Computed values

According to HSE06, the Sn_Zn–V_Zn complex in wurtzite zinc oxide (P6_3mc, no. 186) (charge +2, spin 1, about Cs symmetry, nucleus: Zn with 4 O at 1.97 to 1.98 Å, 3.55 Å from the atom with the most spin, mean of 2 alike) (remark: the isotropic part lacks core polarization) has a smallest-magnitude principal value of the ⁶⁷Zn hyperfine tensor of -0.83 MHz, a middle ⁶⁷Zn A-tensor principal value (ordered by magnitude) of -0.97 MHz and a zinc-67 hyperfine interaction along the principal axis of strongest coupling of -1.08 MHz. According to HSE06, the Sn_In–V_Ga complex in IGZO (P2/m, no. 10) (Ga and Zn ordered in rows, charge -1, spin 1/2, on the In site with 6 O at a mean 2.19 Å, about C1 symmetry, nucleus: Zn with 4 O at 1.95 to 2.01 Å, 1.98 Å from the atom with the most spin) (remark: the isotropic part lacks core polarization) has a smallest-magnitude principal value of the ⁶⁷Zn hyperfine tensor of -14.2 MHz, a middle ⁶⁷Zn A-tensor principal value (ordered by magnitude) of -17.3 MHz and a zinc-67 hyperfine interaction along the principal axis of strongest coupling of -21.1 MHz.